First-principles data

gaseous Ni(NH2)⁺ (triplet, cation of: amidonickel) was studied in ωB97X-D3(BJ), where its Ni–N separation equals 1.785 Å.
gaseous Ni(NMe2)2⁻ (doublet, anion of: bis(dimethylamido)nickel) was studied in ωB97X-D3(BJ), where its r(Ni-N) (center to ligand) equals 1.845 Å and its ∠N–Ni–N equals 180 °.